First-principles data

The reaction O-H* + Mo(MeCp)(CO)2(NO) → O-Mo(CO)2(NO)* + MeCpH (Mo(MeCp)(CO)2(NO) = dicarbonyl(methylcyclopentadienyl)(nitrosyl)molybdenum) at a full inhibitor layer of bis(dimethylamino)dimethylsilane (bound by SiMe2(NMe2)2 + H* → SiC4H12N* + C2H7N; 1.8 per nm²) on amorphous Al₂O₃ surface bearing 7.2 OH groups per nm² (1.11 nm² supercell) was studied in rev-vdW-DF2//r2SCAN+rVV10 (remark: not checked against measurements; an unconfirmed saddle; one patch of a glass that a learned potential made; the slab has a lower form), where its transition-state energy relative to the separated reactants equals 1.84 eV, its energy barrier with respect to the adsorbed state equals 2.38 eV and its ΔE‡ shift of the TS level by the inhibitor (inhibited − uninhibited, best site on each) equals 1.54 eV.
Within rev-vdW-DF2//r2SCAN+rVV10, the reaction HfCp(NMe2)3 → Hf(C5H5)(NMe2)2* + NMe2* (HfCp(NMe2)3 = (cyclopentadienyl)tris(dimethylamido)hafnium) at a full inhibitor layer of thiophene (bound by thiophene → C4H4S*; 2.7 per nm²) on clean W(110) (1.48 nm² supercell) (remark: not checked against measurements; other bonds change too) is found to have a transition-state energy relative to the separated reactants of 0.44 eV, an energy barrier with respect to the adsorbed state of 1.30 eV, a ΔE‡ shift of the TS level by the inhibitor (inhibited − uninhibited, best site on each) of 2.82 eV and a reaction energy with the products still adsorbed, referenced to the separated reactants of -0.71 eV.
Within rev-vdW-DF2 on r2SCAN+rVV10 geometries, the reaction Si-C + NH3 → Si-NH2 + H-C of one molecule with one Si-C bond in organosilicate glass (SiCOH) with CH2 as a quarter of its bridges (modelled as Si32C16O48H32) (at one 1.87 Å bond picked as typical, with the attacked Si bonded to 2 O and 2 C, and the leaving C to 2 H and 2 Si at angles of 109°, 110° and 111° to the bond) (remark: barely checked against measurements; the glass is a bond-switching model; probably about 0.2 eV too low, to judge by coupled cluster on molecules) is found to have an energy of the activated complex relative to the free gas and the bare glass of 2.21 eV and an E_act with respect to the molecule's most favorable state next to the bond of 2.63 eV.
The reaction O-H* + AlMe3 → O-AlMe2* + CH4 (AlMe3 = trimethylaluminium) at a full inhibitor layer of acetic acid (bound by AcOH + OH* → C2H3O2* + H2O; 3.4 per nm²) on amorphous SiO₂ surface bearing 4.1 OH groups per nm² (1.45 nm² supercell) was studied in r2SCAN+rVV10 (remark: not checked against measurements; one patch of a glass that a learned potential made; the slab has a lower form), where its transition-state energy relative to the separated reactants equals -0.21 eV, its energy barrier with respect to the adsorbed state equals 1.04 eV, its ΔE‡ shift of the TS level by the inhibitor (inhibited − uninhibited, best site on each) equals 0.70 eV, its reaction energy with the products still adsorbed, referenced to the separated reactants equals -2.67 eV and its net reaction energy with reactants and products at infinite separation equals -2.50 eV.
The reaction Ti(NMe2)4 → C8H23N4Ti* + H* (by C-H scission; Ti(NMe2)4 = tetrakis(dimethylamido)titanium) at a full inhibitor layer of (dimethylamino)trimethylsilane (bound by SiMe3(NMe2) → SiC5H14N* + ½ H2; 1.9 per nm²) on clean Ru(0001) (1.57 nm² supercell) was studied in rev-vdW-DF2//r2SCAN+rVV10 (remark: not checked against measurements; the inhibitors move aside, over an unknown barrier), where its transition-state energy relative to the separated reactants equals 0.91 eV, its energy barrier with respect to the adsorbed state equals 1.49 eV, its ΔE‡ shift of the TS level by the inhibitor (inhibited − uninhibited, best site on each) equals 3.55 eV and its reaction energy with the products still adsorbed, referenced to the separated reactants equals 0.38 eV.
Within r2SCAN+rVV10, the reaction HfCp(NMe2)3 → Hf(C5H5)(NMe2)2* + NMe2* (HfCp(NMe2)3 = (cyclopentadienyl)tris(dimethylamido)hafnium) at a full inhibitor layer of acetic acid (bound by AcOH → C2H3O2* + ½ H2; 6.7 per nm²), less one molecule per cell, on clean Cu(111) (1.48 nm² supercell) (remark: not checked against measurements; a surface atom is drawn up, over an unknown barrier; from a constrained structure, not a true saddle; the inhibitors move aside, over an unknown barrier) is found to have a transition-state energy relative to the separated reactants of 0.52 eV, an energy barrier with respect to the adsorbed state of 1.27 eV and a ΔE‡ shift of the TS level by the inhibitor (inhibited − uninhibited, best site on each) of 1.29 eV.
Within r2SCAN+rVV10, the reaction [C4H10O3Si]H* + Ru(EtCp)2 → [C4H10O3Si]Ru(EtCp)* + EtCpH (Ru(EtCp)2 = bis(ethylcyclopentadienyl)ruthenium) at a full inhibitor layer of butyltrihydroxysilane (bound by Si(nBu)(OH)3 + NH2* → SiC4H11O3* + NH3; 3.4 per nm²) on a-Si₃N₄ slab terminated by NH₂ (4.3 nm⁻²) and NH (4.3 nm⁻²) (1.16 nm² supercell) (remark: not checked against measurements; its edge-sharing tetrahedra may be unusually reactive; one patch of a glass that a learned potential made; the slab has a lower form) is found to have a transition-state energy relative to the separated reactants of 2.16 eV, an energy barrier with respect to the adsorbed state of 3.12 eV, a reaction energy with the products still adsorbed, referenced to the separated reactants of 1.48 eV and a net reaction energy with reactants and products at infinite separation of 2.31 eV.
The reaction O-H* + Ru(tmm)(CO)3 → O-Ru(CO)3(tmm·H)* (Ru(tmm)(CO)3 = tricarbonyl(trimethylenemethane)ruthenium) at a full inhibitor layer of butylphosphonic acid (bound by BuPO3H2 + OH* → PC4H10O3* + H2O; 4.5 per nm²), less one molecule per cell, on hydroxylated monoclinic ZrO2(-111), with 4.5 bridging OH per nm² (1.33 nm² cell) was studied in rev-vdW-DF2//r2SCAN+rVV10 (remark: not checked against measurements; a higher saddle may lie on the way; from a constrained structure, not a true saddle; the reference layer relaxed to a lower form; the true top may be higher), where its transition-state energy relative to the separated reactants equals 2.89 eV, its energy barrier with respect to the adsorbed state equals 3.35 eV and its ΔE‡ shift of the TS level by the inhibitor (inhibited − uninhibited, best site on each) equals 2.50 eV.
Within optB88-vdW//r2SCAN+rVV10, the reaction Hf(NMe2)4 → C8H23HfN4* + H* (by C-H scission, on the surface's metal atoms; Hf(NMe2)4 = tetrakis(dimethylamido)hafnium) at a full inhibitor layer of acetic acid (bound by AcOH → C2H3O2* + ½ H2; 5.6 per nm²) on clean (100) surface of TiN (1.78 nm² supercell) (remark: not checked against measurements; from a constrained structure, not a true saddle) is found to have a transition-state energy relative to the separated reactants of 2.38 eV and a ΔE‡ shift of the TS level by the inhibitor (inhibited − uninhibited, best site on each) of 4.16 eV.
Within rev-vdW-DF2//r2SCAN+rVV10, the reaction MoCl5 → MoCl4* + Cl* at a full inhibitor layer of pentanenitrile (bound by BuCN → C5H8N* + ½ H2; 2.6 per nm²), less one molecule per cell, on bare Mo(110) (1.54 nm² cell) (remark: not checked against measurements) is found to have a transition-state energy relative to the separated reactants of -5.36 eV, an energy barrier with respect to the adsorbed state of 0.18 eV and a reaction energy with the products still adsorbed, referenced to the separated reactants of -5.68 eV.
Within rev-vdW-DF2//r2SCAN+rVV10, the reaction [C5H7O2]* + Ru(tmm)(CO)3 → [C5H7O2]Ru(tmm)(CO)2* + CO (Ru(tmm)(CO)3 = tricarbonyl(trimethylenemethane)ruthenium) at a full inhibitor layer of acetylacetone (enol) (bound by Hacac + OH* → C5H7O2* + H2O; 2.0 per nm²), less one molecule per cell, on amorphous TiO2 with 4.1 OH per nm² (1.46 nm² cell) (remark: not checked against measurements; an unconfirmed saddle; one patch of a glass that a learned potential made) is found to have a transition-state energy relative to the separated reactants of 1.40 eV and an energy barrier with respect to the adsorbed state of 2.02 eV.
Within PBE0-D3(BJ) on r2SCAN+rVV10 geometries, the reaction S-S + HF → S-F + H-S of one molecule with one S-S bond in amorphous GeS2 (at one 2.02 Å bond picked for a low product and as typical, with the attacked S bonded to 1 S and 1 Ge, and the leaving S to 1 S and 1 Ge at an angle of 105° to the bond) (remark: barely checked against measurements; a learned potential made the glass; probably about 0.2 eV too low, to judge by coupled cluster on molecules) is found to have an energy of the activated complex relative to the free gas and the bare glass of 2.68 eV and an E_act with respect to the molecule's most favorable state next to the bond of 2.99 eV.